First-principles data

## hcp elemental cadmium, at 1.5 GPa
optB88-vdW results
lowest optical-branch frequency at the BZ center (negative for an imaginary mode): 48.78 1/cm

## rhombohedral N1 Sc1 Ti2 in R-3m
HSE results
lowest optical-branch frequency at the BZ center (negative for an imaginary mode): 121.0 1/cm

## monoclinic Hf2 Ni1 Pd1 Si4 in Pm
PET-OMat-S (machine-learned potential) results
lowest optical-branch frequency at the BZ center (negative for an imaginary mode): 42.03 1/cm

## orthorhombic Ta1 Ti5 in Amm2
PET-OMat-S (machine-learned potential) results
lowest optical-branch frequency at the BZ center (negative for an imaginary mode): 61.15 1/cm